Crystal	Symmetry	Case	Method	Density of electronic states g(E) within roughly 0.4 eV on either side of the Fermi level [states/eV per atom]
BaPbTi2S6	P4/mmm	1 + 1 superlattice	PBEsol	0.278